Formula & System & Method & Remark & Result \\
\hline
parallel-plate capacitor of wurtzite-type Al$_{0.67}$Sc$_{0.33}$N(0001) with both Pt(111) plates grounded & 8 cation planes thick, ordered alloy with zigzag chains of the rarer cation, fcc Pt strained to fit the film, abrupt single-domain model, with Al in place of all the outermost cations at its top interface, polarized toward the top interface, at the interface that the polarization points away from & r2SCAN+rVV10 & not checked against measurements & distance from the film's outermost cations to the electrode's first plane 2.57 Å; buckling of the electrode's first plane 0.39 Å; Bader charge of the nearer half of the electrode 0.61 e/nm²; mean Bader charge of the film's outermost N -1.82 e; greatest height of the film's N beyond its outermost cations 0.50 Å \\
parallel-plate capacitor of wurtzite-type Al$_{0.75}$Y$_{0.25}$N(0001) with both Cu(111) plates grounded & 8 cation planes thick, ordered alloy with zigzag chains of the rarer cation, fcc Cu strained to fit the film, abrupt single-domain model, at the interface that the polarization points toward & r2SCAN+rVV10 & not checked against measurements & distance from the film's outermost cations to the electrode's first plane 2.39 Å; buckling of the electrode's first plane 0.51 Å; Bader charge of the nearer half of the electrode -4.51 e/nm²; mean Bader charge of the film's outermost N -2.27 e; greatest height of the film's N beyond its outermost cations -0.31 Å \\
short-circuited Ir(001)/BaTiO$_3$(001)/Ir(001) capacitor with a tetragonal P4mm film & 16 cation planes thick, ending in TiO2 below and BaO above, fcc Ir strained to fit the film, abrupt single-domain model, polarized toward the top interface, at the interface that the polarization points away from & r2SCAN+rVV10 & not checked against measurements & distance from the film's outermost cations to the electrode's first plane 2.11 Å; buckling of the electrode's first plane 0.00 Å; Bader charge of the nearer half of the electrode 1.00 e/nm²; mean Bader charge of the film's outermost O -1.14 e; greatest height of the film's O beyond its outermost cations 0.06 Å \\
hexagonal wurtzite AlN(0001) slab between the Co-terminated (001) surfaces of two CoAl electrodes shorted together & 8 cation planes thick, CsCl-type CoAl strained to fit the film, abrupt single-domain model, at the interface that the polarization points away from & r2SCAN+rVV10 & not checked against measurements & distance from the film's outermost cations to the electrode's first plane 2.32 Å; buckling of the electrode's first plane 0.22 Å; Bader charge of the nearer half of the electrode 3.13 e/nm²; mean Bader charge of the film's outermost N -2.09 e; greatest height of the film's N beyond its outermost cations 0.65 Å \\
short-circuited Pt(001)/PbTiO$_3$(001)/Pt(001) capacitor with a tetragonal P4mm film & 17 cation planes thick, ending in PbO, fcc Pt strained to fit the film, abrupt single-domain model, with Sr in place of all the outermost cations at its top interface, polarized away from the top interface, at the interface that the polarization points away from & r2SCAN+rVV10 & not checked against measurements & distance from the film's outermost cations to the electrode's first plane 2.80 Å; buckling of the electrode's first plane 0.39 Å; Bader charge of the nearer half of the electrode 0.63 e/nm²; mean Bader charge of the film's outermost O -1.08 e; greatest height of the film's O beyond its outermost cations 0.64 Å \\
tetragonal (P4mm) BaTiO$_3$(001) sandwiched between SrO-terminated SrRuO$_3$(001) electrodes under short-circuit conditions & 17 cation planes thick, ending in TiO2, cubic perovskite SrRuO3 strained to fit the film, abrupt single-domain model, with Hf in place of all the outermost cations at its top interface, polarized toward the top interface, at the interface that the polarization points toward & r2SCAN+rVV10 & not checked against measurements & distance from the film's outermost cations to the electrode's first plane 2.09 Å; buckling of the electrode's first plane 0.16 Å; Bader charge of the nearer half of the electrode 0.02 e/nm²; mean Bader charge of the film's outermost O -1.37 e; greatest height of the film's O beyond its outermost cations -0.13 Å \\
hexagonal wurtzite Al$_{0.67}$Sc$_{0.33}$N(0001) slab between the Ti-terminated (111) surfaces of two TiN electrodes shorted together & 8 cation planes thick, ordered alloy with zigzag chains of the rarer cation, rock-salt TiN strained to fit the film, abrupt single-domain model, with 1/3 N removed for each outermost cation at its top interface, polarized toward the top interface, at the interface that the polarization points toward & r2SCAN+rVV10 & not checked against measurements; the electrode is strained by up to 5.6% & distance from the film's outermost cations to the electrode's first plane 2.52 Å; buckling of the electrode's first plane 0.20 Å; Bader charge of the nearer half of the electrode 0.70 e/nm²; mean Bader charge of the film's outermost N -2.31 e; greatest height of the film's N beyond its outermost cations -0.73 Å \\
a shorted capacitor of tetragonal (P42/nmc) Hf0.5Zr0.5O2 (100) between W(110) electrodes & 8 cation planes thick, ordered alloy, clamped to the polar phase's lattice, pseudocubic indices, fourfold axis in the plane along the polar phase's long axis, bcc W strained to fit the film, abrupt single-domain model, at the wider of its two interfaces & r2SCAN+rVV10 & not checked against measurements & distance from the film's outermost cations to the electrode's first plane 2.67 Å; buckling of the electrode's first plane 0.23 Å; Bader charge of the nearer half of the electrode 2.06 e/nm²; mean Bader charge of the film's outermost O -1.27 e; greatest height of the film's O beyond its outermost cations 1.20 Å \\
parallel-plate capacitor of wurtzite-type Al$_{0.67}$Sc$_{0.33}$N(0001) with both Al(111) plates grounded & 8 cation planes thick, ordered alloy with zigzag chains of the rarer cation, fcc Al strained to fit the film, abrupt single-domain model, with 1/3 N added for each outermost cation at its top interface, polarized away from the top interface, at the interface that the polarization points toward & r2SCAN+rVV10 & not checked against measurements; an electrode reconstructed & distance from the film's outermost cations to the electrode's first plane 2.69 Å; buckling of the electrode's first plane 0.14 Å; Bader charge of the nearer half of the electrode -2.73 e/nm²; mean Bader charge of the film's outermost N -2.24 e; greatest height of the film's N beyond its outermost cations -0.52 Å \\
short-circuited Ag(001)/PbTiO$_3$(001)/Ag(001) capacitor with a tetragonal P4mm film & 17 cation planes thick, ending in TiO2, fcc Ag strained to fit the film, abrupt single-domain model, at the interface that the polarization points away from & r2SCAN+rVV10 & not checked against measurements; the electrode is strained by up to 5.0% & distance from the film's outermost cations to the electrode's first plane 2.57 Å; buckling of the electrode's first plane 0.00 Å; Bader charge of the nearer half of the electrode 2.01 e/nm²; mean Bader charge of the film's outermost O -1.19 e; greatest height of the film's O beyond its outermost cations 0.29 Å \\
ferroelectric orthorhombic (Pca2_1) ZrO$_2$(111) sandwiched between short-circuited N-terminated VN(111) electrodes & 6 cation planes thick, rock-salt VN strained to fit the film, abrupt single-domain model, polarization counted from cubic fluorite, at the interface that the polarization points away from & r2SCAN+rVV10 & not checked against measurements; the electrode is strained by up to 6.5%; an electrode reconstructed & distance from the film's outermost cations to the electrode's first plane 3.63 Å; buckling of the electrode's first plane 0.67 Å; Bader charge of the nearer half of the electrode 1.03 e/nm²; mean Bader charge of the film's outermost O -1.29 e; greatest height of the film's O beyond its outermost cations 1.20 Å \\
short-circuited Ag(001)/BaTiO$_3$(001)/Ag(001) capacitor with a tetragonal P4mm film & 16 cation planes thick, ending in TiO2 below and BaO above, fcc Ag strained to fit the film, abrupt single-domain model, polarized toward the top interface, at the interface that the polarization points away from & r2SCAN+rVV10 & not checked against measurements & distance from the film's outermost cations to the electrode's first plane 2.50 Å; buckling of the electrode's first plane 0.00 Å; Bader charge of the nearer half of the electrode 1.28 e/nm²; mean Bader charge of the film's outermost O -1.23 e; greatest height of the film's O beyond its outermost cations 0.17 Å \\
a shorted capacitor of wurtzite GaN (0001) between N-ended ZrN(111) electrodes & 8 cation planes thick, rock-salt ZrN strained to fit the film, abrupt single-domain model, at the interface that the polarization points toward & r2SCAN+rVV10 & not checked against measurements & distance from the film's outermost cations to the electrode's first plane 1.93 Å; buckling of the electrode's first plane 0.00 Å; Bader charge of the nearer half of the electrode -4.92 e/nm²; mean Bader charge of the film's outermost N -1.61 e; greatest height of the film's N beyond its outermost cations -0.65 Å \\
parallel-plate capacitor of wurtzite-type Al$_{0.67}$Sc$_{0.33}$N(0001) with both Cu(111) plates grounded & 8 cation planes thick, ordered alloy with zigzag chains of the rarer cation, fcc Cu strained to fit the film, abrupt single-domain model, at the interface that the polarization points away from & r2SCAN+rVV10 & not checked against measurements & distance from the film's outermost cations to the electrode's first plane 2.51 Å; buckling of the electrode's first plane 0.50 Å; Bader charge of the nearer half of the electrode 2.34 e/nm²; mean Bader charge of the film's outermost N -1.98 e; greatest height of the film's N beyond its outermost cations 0.72 Å \\
a shorted capacitor of polar (Pca21) HfO2 (111) between W-ended WN(0001) electrodes & 6 cation planes thick, NiAs-type WN strained to fit the film, abrupt single-domain model, polarization counted from cubic fluorite, at the interface that the polarization points away from & r2SCAN+rVV10 & not checked against measurements; the electrode is strained by up to 5.0% & distance from the film's outermost cations to the electrode's first plane 2.87 Å; buckling of the electrode's first plane 0.23 Å; Bader charge of the nearer half of the electrode 2.30 e/nm²; mean Bader charge of the film's outermost O -1.27 e; greatest height of the film's O beyond its outermost cations 1.18 Å \\
shorted capacitor of wurtzite Al0.67Sc0.33N (0001) on Pt(111) and under Ti-ended TiN(111) & 8 cation planes thick, ordered alloy with zigzag chains of the rarer cation, fcc Pt and rock-salt TiN strained to fit the film, abrupt single-domain model, polarized toward the top interface, at the interface that the polarization points away from & r2SCAN+rVV10 & not checked against measurements; the top electrode is strained by up to 5.6% & distance from the film's outermost cations to the electrode's first plane 2.57 Å; buckling of the electrode's first plane 0.40 Å; Bader charge of the nearer half of the electrode 0.60 e/nm²; mean Bader charge of the film's outermost N -1.83 e; greatest height of the film's N beyond its outermost cations 0.49 Å \\
short-circuited Au(001)/KNbO$_3$(001)/Au(001) capacitor with a tetragonal P4mm film & 17 cation planes thick, ending in NbO2, fcc Au strained to fit the film, abrupt single-domain model, at the interface that the polarization points away from & r2SCAN+rVV10 & not checked against measurements & distance from the film's outermost cations to the electrode's first plane 2.94 Å; buckling of the electrode's first plane 0.07 Å; Bader charge of the nearer half of the electrode -0.57 e/nm²; mean Bader charge of the film's outermost O -1.21 e; greatest height of the film's O beyond its outermost cations 0.15 Å \\
shorted capacitor of monoclinic (P21/c) HfO2 (001) between Si-ended CoSi2(001) electrodes & 8 cation planes thick, clamped to the polar phase's lattice, twofold axis a along the polar phase's long axis, fluorite-type CoSi2 strained to fit the film, abrupt single-domain model, at the wider of its two interfaces & r2SCAN+rVV10 & not checked against measurements; the electrode is strained by up to 5.6% & distance from the film's outermost cations to the electrode's first plane 2.61 Å; buckling of the electrode's first plane 0.14 Å; Bader charge of the nearer half of the electrode 2.60 e/nm²; mean Bader charge of the film's outermost O -1.48 e; greatest height of the film's O beyond its outermost cations 0.98 Å \\
short-circuited Rh(001)/PbTiO$_3$(001)/Rh(001) capacitor with a tetragonal P4mm film & 17 cation planes thick, ending in TiO2, fcc Rh strained to fit the film, abrupt single-domain model, at the interface that the polarization points away from & r2SCAN+rVV10 & not checked against measurements & distance from the film's outermost cations to the electrode's first plane 2.28 Å; buckling of the electrode's first plane 0.00 Å; Bader charge of the nearer half of the electrode 1.79 e/nm²; mean Bader charge of the film's outermost O -1.12 e; greatest height of the film's O beyond its outermost cations 0.25 Å \\
short-circuited Ir(001)/KNbO$_3$(001)/Ir(001) capacitor with a tetragonal P4mm film & 17 cation planes thick, ending in NbO2, fcc Ir strained to fit the film, abrupt single-domain model, at the interface that the polarization points away from & r2SCAN+rVV10 & not checked against measurements & distance from the film's outermost cations to the electrode's first plane 2.08 Å; buckling of the electrode's first plane 0.00 Å; Bader charge of the nearer half of the electrode 0.13 e/nm²; mean Bader charge of the film's outermost O -1.13 e; greatest height of the film's O beyond its outermost cations -0.01 Å \\
parallel-plate capacitor of wurtzite-type GaN(0001) with both Pd(111) plates grounded & 8 cation planes thick, fcc Pd strained to fit the film, abrupt single-domain model, at the interface that the polarization points toward & r2SCAN+rVV10 & not checked against measurements & distance from the film's outermost cations to the electrode's first plane 2.24 Å; buckling of the electrode's first plane 0.12 Å; Bader charge of the nearer half of the electrode -2.81 e/nm²; mean Bader charge of the film's outermost N -1.55 e; greatest height of the film's N beyond its outermost cations -0.69 Å \\
short-circuited Ru(0001)/Pca2_1-Hf$_{0.5}$Zr$_{0.5}$O$_2$(111)/Ru(0001) heterostructure & 6 cation planes thick, ordered alloy, hcp Ru strained to fit the film, abrupt single-domain model, polarization counted from cubic fluorite, with Al in place of all the outermost cations and 1/2 O removed for each outermost cation at its top interface, polarized away from the top interface, at the interface that the polarization points toward & r2SCAN+rVV10 & not checked against measurements & distance from the film's outermost cations to the electrode's first plane 2.80 Å; buckling of the electrode's first plane 0.16 Å; Bader charge of the nearer half of the electrode -0.73 e/nm²; mean Bader charge of the film's outermost O -1.27 e; greatest height of the film's O beyond its outermost cations 0.80 Å \\
parallel-plate capacitor of wurtzite-type Al$_{0.67}$Sc$_{0.33}$N(0001) with both Mo(110) plates grounded & 6 cation planes thick, ordered alloy with zigzag chains of the rarer cation, bcc Mo strained to fit the film, abrupt single-domain model, at the interface that the polarization points toward & r2SCAN+rVV10 & not checked against measurements & distance from the film's outermost cations to the electrode's first plane 2.59 Å; buckling of the electrode's first plane 0.43 Å; Bader charge of the nearer half of the electrode -3.22 e/nm²; mean Bader charge of the film's outermost N -2.21 e; greatest height of the film's N beyond its outermost cations -0.31 Å \\
wurtzite-phase GaN(0001) film with top and bottom RhAl(110) electrodes shorted together & 8 cation planes thick, CsCl-type RhAl strained to fit the film, abrupt single-domain model, at the interface that the polarization points away from & r2SCAN+rVV10 & not checked against measurements; the electrode is strained by up to 7.4% & distance from the film's outermost cations to the electrode's first plane 2.75 Å; buckling of the electrode's first plane 0.87 Å; Bader charge of the nearer half of the electrode 5.76 e/nm²; mean Bader charge of the film's outermost N -1.71 e; greatest height of the film's N beyond its outermost cations 0.69 Å \\